When a neutral Sn vacancy in Pt6GaSn (space group P4/mmm) (32-atom cell, from the pure elements) is calculated with DFT-PBE, the formation energy is 2.70 eV.